Simulation summary

We ran r2SCAN on a vacancy of S in zinc-blende ZnS (F-43m) (charge +2, atom: S with 4 Zn at 2.25 to 2.38 Å, 3.8 Å from the defect) and found that its ground-state Bader charge of S is -0.93 e and its S Bader charge variation ΔQ with respect to the perfect lattice is 0.01 e.